DFT results

Q: What does DFT (r2SCAN) give for monoclinic CsHSO4?
A: The calculated widest gap near the Fermi level is 6.400 eV and the calculated gap between filled and empty levels is 6.400 eV.

Task: estimate the DFT-PBE result for Ni substituting for Ga in Ga2AlAs3 (I-4m2) (1 in 10) (remark: doubtful: the moment doesn't fit the electron count, so bands are partly filled on this k-mesh).
Answer: calculated widest gap near the Fermi level 0.259 eV and calculated gap between filled and empty levels 0.000 eV

Task: estimate the DFT (LDA) result for the Al_Ga^{×} defect (site 1 of 3) in ordered Ga0.75Al0.25As (P3m1) (32-atom cell).
Answer: calculated widest gap near the Fermi level 0.714 eV and calculated gap between filled and empty levels 0.714 eV
Experimentally, Ga0.75Al0.25As (alloy, F-43m) has a band gap of 1.81 eV (film, 300 K, direct, reflectivity).

Task: estimate the HSE06+D3(BJ) result for AlGa2P3 (I-4m2).
Answer: calculated widest gap near the Fermi level 2.281 eV and calculated gap between filled and empty levels 2.281 eV